Q: What does r²SCAN give for B5RhZr2 (R-3m)?
A: The density ρ is 6.86 g/cm³, the energy relative to competing phases is 90 meV/atom, the cohesive energy of the solid is 6.79 eV/atom and the Fermi-level density of states is 0.21 per eV per atom.

Q: What does r²SCAN give for Al7CuO48Ta16 (Cmmm)?
A: The density ρ is 8.35 g/cm³, the energy relative to competing phases is 62 meV/atom and the cohesive energy of the solid is 7.08 eV/atom.

Q: What does r2SCAN+rVV10 give for KN5Zr4 (R-3m)?
A: The density ρ is 5.94 g/cm³, the energy relative to competing phases is -1 meV/atom, the cohesive energy of the solid is 6.65 eV/atom and the Fermi-level density of states is 0.15 per eV per atom.

Q: What does r²SCAN give for Ge4Zr5 (P63/mcm)?
A: The density ρ is 7.22 g/cm³, the energy relative to competing phases is 36 meV/atom, the cohesive energy of the solid is 5.77 eV/atom and the Fermi-level density of states is 0.42 per eV per atom.

Q: What does r2SCAN+rVV10 give for Be2Se3 (Pnma) (no spin)?
A: The density ρ is 4.36 g/cm³ and the cohesive energy of the solid is 3.81 eV/atom.

Q: What does r2SCANh give for Ag16HfO48Ta14U (R3)?
A: The density ρ is 9.25 g/cm³ and the energy relative to competing phases is 3 meV/atom.

Q: What does r²SCAN give for B6O12U (P21/c)?
A: The density ρ is 2.41 g/cm³, the energy relative to competing phases is 33 meV/atom and the cohesive energy of the solid is 6.70 eV/atom.

Q: What does r2SCAN+rVV10 give for Zr5TlB8Bi (P3m1)?
A: The density ρ is 7.94 g/cm³, the energy relative to competing phases is 55 meV/atom, the cohesive energy of the solid is 6.56 eV/atom and the Fermi-level density of states is 0.22 per eV per atom.

Q: What does GGA-PBEsol give for GeTc3 (P42/mnm)?
A: The density ρ is 11.02 g/cm³, the energy relative to competing phases is -1 meV/atom and the Fermi-level density of states is 0.44 per eV per atom.

Q: What does r²SCAN give for C2MgN2Zr3 (R-3m)?
A: The density ρ is 5.91 g/cm³, the energy relative to competing phases is 51 meV/atom, the cohesive energy of the solid is 6.71 eV/atom and the Fermi-level density of states is 0.09 per eV per atom.

Task: estimate the r2SCAN+U result for NiAlO(AsO4) (C2/c).
Answer: density ρ 4.63 g/cm³ and energy relative to competing phases 31 meV/atom

Q: What does r²SCAN give for AlLiN4W2 (Pnnm)?
A: The density ρ is 10.49 g/cm³, the energy relative to competing phases is -59 meV/atom and the cohesive energy of the solid is 6.07 eV/atom.